Al(Me-amd)(CH3) adsorbed on Rh(111) (Me-amd: N,N'-dimethylacetamidinate) was studied in RPBE//rev-vdW-DF2 (remark: the same calculation in rev-vdW-DF2 missed its lab check), where its formation energy (against Al(s), CH4(g), NH3(g) and H2(g)) equals 4.34 eV.
aluminum- and scandium-doped Pca2_1 ZrO2 with the two dopants on 6.25% and 6.25% of the cation sites respectively and 3.12% of the O sites vacant for charge compensation (relaxed lattice parameters and positions (zero stress), one Zr28Al2Sc2O62 SQS, no configurational averaging) was studied in PBEsol (remark: not checked against measurements; a more distorted form of the stress-free polar phase is lower), where its lattice constant a equals 5.224 Å, its lattice constant b equals 5.045 Å and its lattice constant c equals 5.070 Å.
Within r2SCAN+rVV10, Pca2₁ ZrO2 with Lu on 6.25% and Nb on 6.25% of the cation sites (relaxed lattice parameters and positions (zero stress), one Zr28Lu2Nb2O64 SQS, no configurational averaging) is found to have a mean Bader charge of Lu of 2.22 e, a mean Bader charge of Zr of 2.69 e, a mean Bader charge of Nb of 2.88 e and a mean Bader charge of O of -1.34 e.
enargite-type Cu3SbS4 (r2SCAN-optimized geometry, lattice parameters a > b > c) was studied in LAK (remark: its Fermi surface is small, so slight doping could change this greatly; it has a gap, or nearly one, in some functional, so may be no metal), where its product ρλ of resistivity and mean free path (constant mean free path, along a) equals 3680 ×10⁻¹⁶ Ω m², its product ρλ of resistivity and mean free path (constant mean free path, along b) equals 4440 ×10⁻¹⁶ Ω m², its product ρλ of resistivity and mean free path (constant mean free path, along c) equals 5070 ×10⁻¹⁶ Ω m² and its product ρλ of resistivity and mean free path (constant mean free path, from the conductivity's mean over directions) equals 4320 ×10⁻¹⁶ Ω m².
Within LAK on r2SCAN geometries, an In atom (bonded to 6 O at 2.13 to 2.33 Å) in a-InGaZnO (In:Ga:Zn = 2:2:1) (pristine, quenched model 1) (remark: such values missed their lab check, which had only other elements; a learned potential made the glass; the sign means little, as η is near 1) is found to have a quadrupole coupling C_Q of ¹¹⁵In of -142 MHz.
the reaction BHOC(CH3)(CHC(CH3)(O))* → acac* + BH* on Mo(111) (acac: acetylacetonate) was studied in RPBE//rev-vdW-DF2 (remark: the barrier may be too low, as DFT didn't follow the whole path), where its activation barrier from the adsorbed reactant equals 0.60 eV.
A surface F atom (bonded to 2 Al; 0.2 Å above the adsorbate-free surface's top heavy atom) beside intact adsorbed SiF4 on amorphous Al2O3 surface with F at an areal density of 7.2 atoms/nm² (coverage 0.90 × 10¹⁴ cm⁻²) was studied in r2SCAN on r2SCAN+rVV10 geometries (remark: one small patch, and a learned potential made the glass; the surface is metastable, as it has a lower form; at best metastable, as a reacted form is lower; a bond of the surface opens), where its Bader charge of F (ground state) equals -0.87 e and its Bader charge of F (with the core hole, counting its charge) equals -0.03 e.
Within ωB97M-V//PBE0-D3(BJ), the gas-phase reaction BiEt → Bi + Et (remark: not checked against measurements) is found to have a bond dissociation enthalpy at 298 K of 151.6 kJ/mol, a Gibbs energy of reaction at 298 K and 1 bar of 114 kJ/mol, a Gibbs energy of reaction at 500 K and 1 bar of 88 kJ/mol and a Gibbs energy of reaction at 700 K and 1 bar of 62 kJ/mol.